DFT results

Formula, Space group, System, Functional, Result
triclinic Bi1 In1 O8 Ta2, P-1, -, MACE-MPA-0 (machine-learned potential), lowest zone-centre optic mode frequency (negative when imaginary) 50.24 cm⁻¹
monoclinic Gd1 La1 N1 O1, P2/m, -, PBEsol, Voigt-Reuss-Hill Poisson ratio ν_VRH 0.255; longitudinal acoustic velocity (polycrystalline average) 5.533 km/s; polycrystalline shear wave velocity 3.174 km/s; θD from the mean sound velocity 418.4 K
rhombohedral Ba1 O8 S2 Sr1, R-3, -, r2SCAN, average electron effective mass 0.48 mₑ
monoclinic Ga4 Hf1 Mo2 Ti5, C2/m, +2.4% biaxial strain in the (001) plane, r²SCAN+SOC, mean density of states in a window of roughly ±0.4 eV centred on EF 0.561 states/eV per atom; strain energy Es 14.87 meV/atom; average of the two in-plane principal stresses (tension taken as positive) 5.934 GPa